Calculated properties

NbPtSe2Te2 (P-3m1) by r2SCAN+rVV10 => bulk modulus B0 40 GPa
Ta₆PdPt (Pm3̄, no. 200) by r²SCAN => N(E) within ~0.2 eV of EF 1.006 states/eV per atom